Calculated properties

orthorhombic C₆H₆AgClO₄ (Cmcm, No. 63) | r2SCAN+rVV10 (remark: without LO-TO splitting) | top zone-centre optical mode: 3201 cm⁻¹
orthorhombic Ta₂Sb₂S₇ (Imm2, No. 44), calculated at 600 K | r2SCAN+rVV10 | median speed of heat-carrying phonons along the highest-κ direction: 2.0 km/s | median lifetime of phonons carrying heat along the best-conducting direction: 7.2 ps
monoclinic CuNb₃O₈ (P2₁/c, No. 14), CB electrons | r2SCAN with spin–orbit coupling (remark: The undoped crystal's own electrons and holes change the coefficient by 10 μV/K or more up to 10¹⁸ per cm³ at 600 K and up to 10²⁰ at 900 K, and the second set's often at heavier doping and lower temperature too. Those values hang on the gap, and on giving electrons and holes the same relaxation time. r2SCAN usually makes a gap too narrow. HSE06 gives these bands a gap of 1.76 eV; The electrons are so heavy that they may hop rather than move in bands, which the calculation assumes) | thermoelectric power (TEP) at 300 K with doping of 1e+18 per cubic centimetre: -698 μV/K | thermoelectric power (TEP) at 300 K with doping of 1e+19 per cubic centimetre: -500 μV/K | thermoelectric power (TEP) at 300 K with doping of 1e+20 per cubic centimetre: -304 μV/K | thermoelectric power (TEP) at 300 K with doping of 1e+21 per cubic centimetre: -131 μV/K
triclinic GaPSe₃S (P1, No. 1), calculated at 600 K | r2SCAN+rVV10 | phonon thermal conductivity: 2.1 W/(m·K) | isotopically pure lattice thermal conductivity: 2.1 W/(m·K) | κph with boundary scattering for 100 nm grains: 1.5 W/(m·K) | lattice heat diffusivity: 1.3 mm²/s | constant-volume heat capacity: 1.62 MJ/(m³ K) | anharmonic linewidth/frequency (heat-capacity-weighted, %): 2.5
monoclinic BaMnAlF₇ (C2/c, No. 15), calculated at 300 K | r2SCAN+U | ω at 50% κph accumulation: 41 cm⁻¹ | ω at 90% κph accumulation: 330 cm⁻¹
CrMoS4 (P-6m2), at 300 K | r2SCAN+rVV10 | median heat-carrier speed in the least thermally conductive direction: 1.8 km/s | median phonon lifetime (heat-carrying modes, minimum-κ direction): 82 ps
rhombohedral K₃MnCrO₈ (R3m, No. 160) | r2SCAN with spin–orbit coupling (remark: The undoped crystal's own electrons and holes change the coefficient by 10 μV/K or more up to 10¹⁹ per cm³ at 900 K, and the second set's often at heavier doping and lower temperature too. Those values hang on the gap, and on giving electrons and holes the same relaxation time. r2SCAN usually makes a gap too narrow. HSE06 gives these bands a gap of 2.05 eV) | undoped Seebeck coefficient at 600 K in the density-of-states scattering model: 857 μV/K | undoped Seebeck coefficient at 900 K in the density-of-states scattering model: 570 μV/K
SrLaCuTe2Se (Cmcm) | r2SCAN+rVV10 | isochoric specific heat capacity (298 K): 0.234 J/g·K
sulvanite Cu3NbSe4 (P-43m) | DFT (r2SCAN) | effective longitudinal optical phonon frequency: 33 meV
orthorhombic Ti₃Rh₅ (Pbam, No. 55) | DFT (r2SCAN) (remark: without LO-TO splitting) | top zone-centre optical mode: 275 cm⁻¹
BaYSi4N7 (P63mc), at 300 K | DFT (r2SCAN) | phononic part of the thermal conductivity for heat flow along the crystallographic a axis: 10 W/(m·K) | lattice thermal conductivity along the b axis: 10 W/(m·K) | κL along c: 12 W/(m·K)
tetragonal BiAl₂Te₄ (P4/nnc, No. 126) | r2SCAN+rVV10 | √⟨u²⟩ per Cartesian component for Bi at 298 K: 0.128 angstrom | √⟨u²⟩ per Cartesian component for Al at 298 K: 0.119 angstrom | √⟨u²⟩ per Cartesian component for Te at 298 K: 0.119 angstrom